TaV₂Ni₆Zn₃ (Cmmm, orthorhombic) by r2SCAN -> Ta–neighbour distance averaged over the 12 closest atoms 2.627 Å
Sr₂ZnAl₃ (Cm, monoclinic), Ca_Sr defect (site 2 of 2), substituted fraction x = 1/8 by SevenNet-0 (machine-learned potential) -> ΔE_sub -0.13 eV
sodium carbide (NaC) (Immm, orthorhombic), (010) surface, film thickness 16.2 Å by HSE06 -> calculated VBM–CBM gap 4.41 eV
Cu₂HgSnSe₂Te₂ (C2, monoclinic), S_Se defect, substituted fraction x = 1/8 by HSE06 (remark: doubtful: it includes the strain energy of another functional's geometry) -> ΔE_sub 0.04 eV